Computed values

PBEsol on r²SCAN+rVV10 geometries predicts that perovskite BaZrO3 with 1 Ga for Zr and 1 F for O in 8 formula units (lowest arrangement found, stress-free, space group P4, pseudocubic axes a ≤ b ≤ c) (remark: not checked against measurements) has an average fluorine Born charge along a of -1.39 e, a bb component of the Born effective charge tensor averaged over F sites of -1.39 e and a site-averaged BEC of F along c of -2.33 e.